Relaxed structures from a DFT study of a free-standing (010) film of 6 cation layers cut from polar orthorhombic (Pca21) Hf0.5Zr0.5O2; polar axis c, Hf and Zr in alternate planes, with 2 × (O replaced by NH) on each face per 27 Å² cell

They can include metastable forms, forms that only their symmetry keeps from distorting, and reference structures, such as a clean host or a free molecule. Many lattices were held, and may come from another functional. Learned potentials proposed many of the starting structures, and made any amorphous part.

A film (4 H, 6 Hf, 4 N, 20 O and 6 Zr atoms), relaxed in r2SCAN+rVV10:
40
Lattice="5.0614 0 0 -0.0189 5.2481 0 0 0 30.6" pbc="T T F"
H 0.448 1.459 7.005
H 4.07 0.689 7.242
N 4.888 1.067 7.705
O 2.324 1.536 8.109
Hf 1.201 0.341 9.27
Zr 3.708 2.396 9.256
O 5.037 3.944 9.913
O 2.493 4.071 9.986
N 5.003 1.38 10.483
O 2.468 1.363 10.641
Hf 1.191 2.871 11.433
Zr 3.773 5.134 11.467
O 3.124 3.309 12.367
O 0.593 4.611 12.403
O 3.142 0.684 13.222
O 0.62 1.995 13.18
Zr 3.768 2.509 14.129
Hf 1.253 0.238 14.153
O 5.037 3.933 15.084
O 2.488 4.051 15.085
O 5.047 1.31 15.522
O 2.497 1.428 15.526
Hf 1.238 2.857 16.471
Zr 3.766 5.126 16.464
O 3.135 3.318 17.393
O 0.615 4.633 17.414
O 3.117 0.698 18.232
O 0.62 2.005 18.221
Hf 1.252 0.225 19.162
Zr 3.706 2.482 19.16
O 4.979 4 19.97
N 2.449 3.963 20.119
O 5.03 1.302 20.621
O 2.492 1.383 20.705
Hf 1.185 2.925 21.327
Zr 3.731 4.983 21.363
O 5.032 4.012 22.506
N 2.48 3.719 22.915
H 3.289 3.347 23.396
H 1.825 4.09 23.595
